First-principles data

Q: What does rev-vdW-DF2 give for the SiBr₂–MoSi₂(110) adsorption system (tetragonal substrate, molybdenum/silicon surface termination) (remark: some starts fell apart, so it may be short-lived)?
A: The shortest Br-Mo distance (adsorbate Br, surface Mo) is 2.62 Å, the shortest Si_ads–Si_surf distance is 2.37 Å, the shortest Si-Mo distance (adsorbate Si, surface Mo) is 3.18 Å and the Br–Si bond length in the adsorbate is 2.63 Å.